Calculated properties

We ran BLYP on a 2D sheet of ReNb2S6 and found that its formation energy is -1.0 eV/atom.
We ran PBE+U on SrFeGe2O6 (space group C2/c) and found that its volume is 13 Å³/atom.